DFT results

compound & space group & system & functional & remark & change in unrelaxed cleavage energy per Sn atom with respect to the pristine crystal [eV] & peak tensile stress in unrelaxed cleavage [GPa] & relative change in cohesive strength (peak traction) vs. the pure crystal [%] \\
\hline
Cu & Fm-3m & cleavage through a sheet of Sn on Cu sites in the (100) plane, 3.92 Sn per nm² or 1 per 4 primitive cells of the plane, neutral cell, cut between atomic planes 1.79 Å apart & r²SCAN & not checked against measurements & -1.13 & 19.2 & -18.5 \\